DFT results

crystal & symmetry & system & functional & remark & result \\
\hline
SiC$_{2}$N$_{4}$ & Pn-3m & Ga dopant on a C site (Ga$_\text{C}$), sublattice concentration 1/16 & DD-PBE0 & - & calculated largest energy gap near the Fermi level 3.736 eV; calculated gap between the highest occupied and lowest unoccupied levels 2.877 eV; total spin moment per cell 1 μB; maximum local spin moment 0.372 μB \\
CdI2-type SiS$_{2}$ & - & Br dopant on a S site (Br$_\text{S}$), sublattice concentration 1/36 & vdW-DF-cx & doubtful: it includes the strain energy of another functional's geometry & ΔE$_{sub}$ 0.46 eV \\
AlIrCeH$_{2}$ & P6$_{3}$/mmc & - & r2SCAN & - & density of states N(E) averaged over approximately E$_{F}$ ± 0.4 eV 0.931 states/eV per atom; spin polarization near E$_{F}$ 56.78 %; maximum local spin moment 0.860 μB \\
Sc8Se6TeS5 & P2/m & - & HSE06+D3 & - & calculated band gap 1.85 eV \\
ordered Hf$_{0.75}$Zr$_{0.25}$Cl$_{2}$ & Cm & - & rVV10 & - & Zr–neighbour distance averaged over the 6 closest atoms 2.635 Å; Hf–neighbour distance averaged over the 6 closest atoms 2.614 Å \\
ordered Mg$_{0.5}$Hg$_{0.5}$Se & Cm & (010) face, 4.3 Å thick film & HSE03 & - & calculated band gap 2.61 eV \\
Sr2FeTaO6 & P21/c & (010) surface, 11.2 Å film & r2SCAN & not the ground state & CBM depth below vacuum 4.17 eV \\
Rh$_{3}$FeSc$_{4}$ & I4/mmm & (100) face, 6.7 Å thick film & PBEsol & - & E$_{surf}$ 1.95 J/m² \\
TiSi$_{4}$C$_{5}$ & Cm & P dopant on a C site (P$_\text{C}$) (site 3 of 5), dopant: P, 4% & r2SCAN & - & a 10.49 Å; unit cell dimension b 3.139 Å; unit-cell edge length c 7.769 Å; avg. dopant–NN distance (4 neighbors) 2.188 Å; volume change per atom 2.219 % \\
Zr$_{3}$N$_{4}$ & R-3m & (11-20) face, 5.1 Å thick film & HISS & doubtful: it includes the strain energy of another functional's geometry & E$_{surf}$ 2.54 J/m² \\
ordered Mg$_{0.5}$Hg$_{0.5}$Te & P3m1 & (11-20) face, 9.2 Å thick film & HSE06 & - & E$_{surf}$ 0.20 J/m² \\
CdAs$_{2}$ & I4$_{1}$22 & Cu dopant on a Cd site (Cu$_\text{Cd}$), sublattice concentration 1/8 & HSE06 & doubtful: it includes the strain energy of another functional's geometry & ΔE$_{sub}$ 1.30 eV \\
Sn2Sb3O10 & C2/m & - & SevenNet-l3i5 (machine-learned potential) & - & atomic volume 13.9 A^3/atom \\
Al$_{9}$Mg$_{5}$ & R-3m & neutral Mg-on-Al antisite (Mg$_\text{Al}$) (site 2 of 3), Mg-rich environment, 56 atoms per supercell & mBEEF & doubtful: it includes the strain energy of another functional's geometry & defect formation energy 0.06 eV \\
Ni$_{5}$Sc & P6/mmm & - & r2SCAN & - & formation energy from the elements -0.27 eV atom⁻¹ \\
Fe$_{3}$Mn$_{2}$Ge$_{3}$ & R-3m & - & r2SCAN & doubtful & formation energy from the elements 0.15 eV atom⁻¹ \\
Al$_{6}$Sr$_{5}$ & P-6m2 & Ba dopant on a Sr site (Ba$_\text{Sr}$) (14-fold site), sublattice concentration 1/20 & PET-OMat-S (machine-learned potential) & - & ΔE$_{sub}$ 0.13 eV \\
Al$_{2}$Ir$_{3}$Mn & P4/mmm & neutral Al vacancy (V$_\text{Al}$), supercell of 24 atoms & LAK & - & density of states N(E) averaged over approximately E$_{F}$ ± 0.4 eV 0.457 states/eV per atom; spin polarization near E$_{F}$ -5.04 %; total spin moment per cell 0.350 μB; maximum local spin moment 3.888 μB \\
NiPdPt$_{2}$Fe$_{2}$ & Cm & - & PBEsol+DMFT & - & largest paramagnetic-state d-shell local moment at long times 2.744 μB; max. instantaneous d moment 2.918 μB \\
WNbS$_{3}$Se & Pm & neutral Se vacancy (V$_\text{Se}$), supercell of 36 atoms & TASK & - & density of states N(E) averaged over approximately E$_{F}$ ± 0.4 eV 0.301 states/eV per atom \\
V$_{3}$NbTa$_{4}$C$_{4}$ & P3m1 & neutral C vacancy (Vac$_\text{C}$) (next to 3 Nb and 3 Ta), vs. pure elements, 48 atoms/cell & PBEsol & - & defect formation energy 3.02 eV \\
NiSi & Pmmn & (100) face, 8.8 Å thick film & MACE-MPA-0 (machine-learned potential) & doubtful & E$_{surf}$ 1.66 J/m² \\
ordered PdSe$_{0.5}$S$_{1.5}$ & P2$_{1}$ & - & HSE12s & - & density of states N(E) averaged over approximately E$_{F}$ ± 0.4 eV 0.011 states/eV per atom \\
Ni$_{2}$Co$_{2}$Pt$_{3}$FePd$_{2}$ & I4mm & - & r2SCAN & - & density of states N(E) averaged over approximately E$_{F}$ ± 0.4 eV 0.960 states/eV per atom; spin polarization near E$_{F}$ -56.41 %; maximum local spin moment 3.171 μB \\
Ir$_{5}$TiSc$_{4}$ & P4/mmm & (110) face, 4.4 Å thick film & r2SCAN & - & E$_{surf}$ 1.88 J/m² \\
TlSr & Pm-3m & (110) face, 17.0 Å thick film & r2SCAN & - & density of states N(E) averaged over approximately E$_{F}$ ± 0.2 eV 0.649 states/eV per atom \\
Fr$_{4}$OCl$_{2}$ & I4/mmm & - & PET-MAD-S 1.6 (machine-learned potential) & - & elastic constant C$_{44}$ 5.85 GPa; polycrystalline Poisson's ratio ν (Hill average) 0.338; longitudinal sound velocity v$_{l}$ (polycrystalline) 2.280 km s⁻¹; isotropic aggregate V$_{S}$ 1.127 km s⁻¹; θ$_{D}$ from elastic constants 108.4 K \\
TaPt5 & C2/m & (010) surface, 7.8 Å film & r2SCAN & - & density of states N(E) averaged over approximately E$_{F}$ ± 0.2 eV 0.660 states/eV per atom \\
alpha-Ti$_{2}$O$_{3}$ & - & - & WC & doubtful: the average over energy may be far from the value at the Fermi level itself, and can even change the other way & density of states N(E) averaged over approximately E$_{F}$ ± 0.4 eV 0.587 states/eV per atom \\
InTeS2 & R-3m & (11-20) surface, 3.8 Å film & r2SCAN & doubtful & vacuum work function 5.44 eV \\
In$_{2}$Ni$_{4}$LaCa & Pmm2 & - & r2SCAN & - & density of states N(E) averaged over approximately E$_{F}$ ± 0.4 eV 0.709 states/eV per atom \\
TiW$_{2}$SiC$_{4}$ & P3m1 & (11-20) face, 8.0 Å thick film & HSE06 & doubtful: it includes the strain energy of another functional's geometry & E$_{surf}$ 1.89 J/m² \\